First-principles data

[DFT (r2SCAN)] FeNi2Si3 in P-3m1: bulk modulus = 202 GPa
[DFT (r2SCAN)] ordered RhGe0.5Si0.5 in Pmc2_1: bulk modulus = 190 GPa
[DFT (r2SCAN)] Ni16CdGe15 in Pm: bulk modulus = 146 GPa
[DFT (r2SCAN)] Ce3ZrO8 in Pm-3m: bulk modulus = 206 GPa
[r2SCAN+rVV10] HgBe2Te3 in Cmc2_1: bulk modulus = 54 GPa
[DFT (r2SCAN)] Ni3Ga2Si3 in R-3m: bulk modulus = 162 GPa
[DFT (r2SCAN)] Mn5GeB2 in I4/mcm: bulk modulus = 127 GPa
[DFT (PBEsol)] PtSi2 in Fm-3m: bulk modulus = 167 GPa